At the DFT (PBE) level, SiGeAs2O in P21 (remark: doubtful: it includes the strain energy of another functional's geometry) shows an enthalpy of mixing ΔH_mix from the Cmc21 end members Si2As2O and Ge2As2O of -9.107 meV/atom.